## Y₇Rh₃ (P6₃mc), Y vacancy migration, path: the easiest
r2SCAN on a learned potential's paths results
barrier height for migration: 0.41 eV

## Mg3(PO4)2·8H2O (C2/c)
r2SCAN+rVV10 results
E_exf per unit area: 37.0 meV/Å²
E_exf: 45 meV atom⁻¹
exfoliation energy E_exf with the layer frozen at its bulk geometry: 58.5 meV/Å²
interlayer binding energy for an energetically more favourable stacking: 37.8 meV/Å²

## diamond cubic elemental silicon, C-O pair (Cᵢ–Oᵢ)
r2SCAN meta-GGA results
trap level E_t − E_v (0/+1): 0.18 eV

## rutile SnO2 (P42/mnm), Zn on Sn's site next to Zn on Sn's site
HSE06 hybrid DFT results
remark: Zn_Sn–Zn_Sn(-4) may not be converged
trap level E_t − E_v (−4/−3): 2.73 eV
trap depth E_c − E_t (−4/−3): 0.11 eV

## chalcopyrite BeSiAs₂, Cr on the Be site (Cr_Be)
r2SCAN with HSE06 band edges results
ZPL (e⁻ capture at q = +1): 1.17 eV
relaxation energy for electron capture in charge state +1: 0.11 eV
mean phonon energy ħω for electron capture at q = +1: 36 meV
lower bound on the HR factor for electron capture at charge +1: 3.1
classical ΔE_b for nonradiative electron capture at charge +1: 2.55 eV
PL peak position for radiative electron capture by the +1 charge state: 1.06 eV

## silver tantalate (R3̄c), antisite Ag on the Ta sublattice (Ag_Ta)
HSE06 hybrid DFT results
trap level E_t − E_v (−2/+2): 0.58 eV
trap depth E_c − E_t (−2/+2): 2.80 eV
trap level E_t − E_v (−3/−2): 1.06 eV
trap depth E_c − E_t (−3/−2): 2.32 eV
trap level E_t − E_v (−4/−3): 2.00 eV
trap depth E_c − E_t (−4/−3): 1.38 eV

## Sr4AlNbO8 (P21/c), (001) surface, ending in AlO over O, from the bulk band edges
r2SCAN meta-GGA results
ionization potential (IP): 4.91 eV

## Gd₂AlGe₂ (C2/c), (001) face, Al termination above Gd and, on the other side, Gd termination above 2 Ge
r2SCAN meta-GGA results
mean specific surface energy: 1.31 J/m^2
mean surface stress (f_xx + f_yy)/2 (tension positive): 1.3 N/m

## Ba₃P₂Se₈ (P2₁/c), Sr on the Ba site (Sr_Ba), Wyck. 4e, frac. coords 0.42 0.52 0.33, defect's lowest-energy growth limit
r2SCAN+rVV10 with HSE06 band edges results
defect formation energy at mid-gap: 0.38 eV

## LuTaO4 (I41/a), N on O's site
HSE06 hybrid DFT results
remark: further charges may be stable
trap level E_t − E_v (+2/+3): 0.96 eV
trap depth E_c − E_t (+2/+3): 5.05 eV
trap level E_t − E_v (−1/+2): 1.97 eV
trap depth E_c − E_t (−1/+2): 4.04 eV

## hexagonal germanium oxide, Al-N pair (Al_Ge–N_O)
HSE06 hybrid DFT results
remark: Al_Ge–N_O(+2) has rearranged away from the named sites; the host may rearrange around Al_Ge–N_O(+2); shallow levels aren't counted
highest stable q: 2 e

## monoclinic hafnium dioxide, Zr-H pair (Zr_Hf–Hᵢ)
r2SCAN meta-GGA results
trap level E_t − E_v (−1/+1): 3.21 eV